First-principles data

Within r²SCAN, WAl5 (P6322) is found to have a Bader partial charge averaged over W sites of -4.16 e and a Bader partial charge averaged over Al sites of 0.83 e.
Within r2SCAN + SOC, FeNi9Ge2 (P4/mmm) is found to have an orbital magnetic moment of iron with spins along c of 0.050 μ_B and a Fe orbital magnetic moment (spin quantization axis along a) of 0.048 μ_B.